LaVI5O16 (P21/c) was studied in r2SCANh, where its calculated band gap equals 2.94 eV.